ordered Cd$_{0.5}$Zn$_{0.5}$S (Cm, no. 8) by PET-OMat-S (machine-learned potential) -> E$_{form}$ -0.72 eV atom⁻¹